Calculated properties

With HSE06 hybrid DFT, we obtain for V_N near the interface of coherently strained Al0.5Ga0.5N on GaN(0001) (d = 0.9 Å from interface 2 into GaN, (000-1) N-face of GaN abutting Al0.5Ga0.5N, NN: 1 Al + 3 Ga) (remark: one site in one model; one charge is only metastable; this method missed its lab check) a 0/-1 CTL relative to the GaN VBM of 3.35 eV, a depth of the (0/-1) level below the GaN conduction band minimum of -0.14 eV, a 0/-1 CTL relative to the Al0.5Ga0.5N VBM of 3.68 eV and a depth of the (0/-1) level below the Al0.5Ga0.5N conduction band minimum of 0.47 eV.
With r2SCAN meta-GGA, we obtain for an O atom (bonded to 2 In and 2 Zn; 3.57 Å from the defect) at interstitial H (charge +1; as a hydroxyl; nearest metals Zn at 2.4 Å, In at 2.6 Å, In at 2.8 Å, In at 2.9 Å and In at 3.0 Å) in a-InZnO (In:Zn = 2:1) (remark: such values missed their lab check; a learned potential made the glass; the structure isn't a minimum in HSE06) a ¹⁷O quadrupolar coupling constant C_Q of 1.79 MHz and a η_Q of 0.10.
With ωB97M-V//ωB97X-D3(BJ), we obtain for the gas-phase dissociative ionization e⁻ + Co(CF3)(CO)3 → Co(CF3)(CO)2⁺ + CO + 2 e⁻ (remark: not checked against measurements; far from the other functionals; a ground state's spin is unsure) a 0 K thermochemical limit for the reaction of 8.76 eV.
Calculations on a C atom (bonded to 2 H, N and C, and to W of the surface) of intact adsorbed Hf(NEtMe)4 on bare W(110) surface (surface coverage 0.67 nm⁻²) with r2SCAN+rVV10 yield a minimum C–H bond length of 1.09 Å, a C-H bond length (max) of 1.14 Å, a length of the C–N bond of 1.47 Å, a C–C bond length of 1.52 Å, a distance from adsorbate C to the bonded surface W atom of 2.73 Å and a vertical offset Δz from the highest non-H atom of the pre-adsorption surface of 2.6 Å.